Calculated properties

Compound & Functional & Remark & Dissociation enthalpy at 298 K [kJ/mol] & ΔS of reaction at T = 298 K and p = 1 bar [J/(mol K)] \\
\hline
gas-phase reaction [RhCl(CO)2]2 → 2 RhCl(CO)2 & PBE0-D3(BJ) & not checked against measurements & 243.5 & 203 \\